| Compound | Space group | System | Functional | Remark | Result |
|---|---|---|---|---|---|
| Na4YTi3Se8 | R-3m | double counting: fixed, bands: pbesol, kelvin: 600 | PBEsol+DMFT at 600 K with a fixed double counting, paramagnetic | - | charge gap of the paramagnetic DMFT solution 0.0 eV; ratio of the DMFT effective mass to the band mass 2.21; Sommerfeld constant per formula unit calculated within DMFT 86.9 mJ/(mol K²); DMFT long-time local moment along one axis in the paramagnetic state, maximum over sites 0.84 Bohr magnetons; maximum instantaneous local moment along a single axis (DMFT) 1.57 Bohr magnetons |
| RhMnLaSrO6 | R3 | couplings: orders-hse06, transition: Curie, tesla: 5 | HSE06 fit to orders, Monte Carlo | - | T_C (HSE06, energy mapping) 87 K |
| Pt3Y2Si | Pmc21 | spin polarization neglected | r2SCAN | - | formation energy -1.28 eV atom⁻¹ |
| Os2MgO6 | P321 | element: Os | PBEsol+U+V (U and V by linear response) | - | highest PBEsol+U+V on-site magnetic moment 1.18 Bohr magnetons |
| ScNbSe4 | P2/c | - | r²SCAN+rVV10 | - | ρ 5.27 g/cm³; energy relative to competing phases 176 meV atom⁻¹; atomization energy per atom 4.80 eV atom⁻¹; total DOS at the Fermi energy 0.03 per eV per atom |
| MnFeGa2Rh4O12 | P-6m2 | - | HSE06 | - | cell volume per atom 10.3 Å^3/atom |
| RuCr2BaO6 | C2/m | - | PET-OMat, harmonic, on a structure that the potential relaxed and DFT didn't | - | lowest Γ-point optical phonon frequency from a machine-learned potential (negative if imaginary) 78 1/cm; MLIP highest zone-center phonon frequency without the non-analytical correction 599 1/cm; phonon ω_min over cell-doubling q (ML potential, < 0 if imaginary) 48 1/cm; most negative phonon frequency (MLIP, 0 if no imaginary modes) 0 1/cm; maximum phonon frequency (machine-learning potential) 651 1/cm; average phonon frequency from a machine-learning interatomic potential 331 1/cm |
| Ni6Si2B | P-62m | - | r2SCAN | - | formation energy -0.47 eV atom⁻¹ |
| Hf2ScN | P2/m | - | r2SCAN | - | magnetic moment per atom 0.00 Bohr magnetons per atom |
| GaTi6C | R-3 | - | r2SCAN | the magnetic order is undecided | magnetic moment per atom 0.13 Bohr magnetons per atom |
| HfCu2O4 | P21/c | - | r2SCAN | - | ρ 7.87 g/cm³; energy relative to competing phases 58 meV atom⁻¹; atomization energy per atom 5.66 eV atom⁻¹ |
| Ru3W | Pmma | - | r2SCAN | - | formation energy 0.01 eV atom⁻¹ |